Calculated properties

Cd3SeTe2 (#8) (+1% uniaxial strain along [001]) was studied in GGA-PBEsol, where its theoretical smallest direct gap equals 0.448 eV.